r2SCAN + Landauer transport run on Sn at the Σ5 symmetric tilt GB in bcc Mo with boundary plane (210) and tilt axis [001], substituting for Mo, 1.13 solute atoms per nm² (remark: this method missed its lab check on pure metals' clean boundaries; may not be converged) finished: change in specific resistance relative to the clean grain boundary = 0.043 fΩ m², specific resistance (resistance × area) = 0.988 fΩ m², average probability of electron reflection = 54.5 %, G/A (Landauer) = 0.5514 ×10¹⁵ S/m²